First-principles data

PBEsol+DMFT gives PbCoRh$_2$ [I4/mmm] (sheared by +3% between the [001] and [100] axes) a largest lasting moment of a d shell in the paramagnet of 1.842 μB and a largest instantaneous moment of a d shell of 1.981 μB.